## hafnia (HfO2) (No. 14), baddeleyite structure, axes a < b < c, β = 100°, in compression along [001], other stresses relaxed
r2SCAN meta-GGA results
remark: past the first instability in r2SCAN
compressive load per unit instantaneous area at 20% axial shortening: 50.3 GPa
compressive load per unit instantaneous area at 22% axial shortening: 66.0 GPa
compressive load per unit instantaneous area at 24% axial shortening: 83.9 GPa
compressive load per unit instantaneous area at 25% axial shortening: 87.8 GPa
compressive load per unit instantaneous area at 25.5% axial shortening: 89.7 GPa

## amorphous SiO2 with a surface OH density of 4.1 nm⁻², C atom (in C8H25MoN4; bonded to 3 H and N; one of 8 alike) of reacted Mo(NMe2)4 (turned into C8H25MoN4 (with H from the slab, on O)), coverage 0.69 per nm²
PBEsol ΔSCF on r2SCAN+rVV10 geometries results
remark: not checked against measurements; one small patch, and a learned potential made the glass; the surface is metastable, as it has a lower form; other products may be lower
core-level C 1s binding-energy shift (relative to C bonded to 3 H and N in gaseous Mo(NMe2)4): -0.26 eV

## a-InGaZnO4 at a low density of 5.24 g/cm³, H atom (neighbours Zn at 1.72 Å (which has 3 O), In at 1.93 Å (4 O); nearest O at 2.87 and 2.87 Å) at an O vacancy holding two H (charge 0; as two H on metals; the missing O was bonded to 2 In and 2 Zn; nearest metals Zn at 2.1 Å, In at 2.2 Å, Zn at 2.6 Å, In at 3.2 Å and Ga at 3.4 Å)
LAK on r2SCAN geometries results
remark: such values missed their lab check, which had only other elements; a learned potential made the glass; includes a lasting rearrangement of the glass
quadrupolar coupling C_Q(²H): 0.061 MHz
EFG asymmetry parameter η: 0.20

## undercoordinated In with one dangling bond, two bonds to P and one to O near the interface of Al2O3-capped, In-terminated InP(001), 0.4 Å into the InP from interface 1, the upper cation-terminated (001) face of InP against Al2O3
r2SCAN meta-GGA results
remark: one site in one model; shallow levels aren't counted; includes a wider rearrangement of the stack
lowest-energy charge state with the Fermi level at the InP valence band edge: 1 e
stable defect charge state at EF = EC of InP: 0.00 e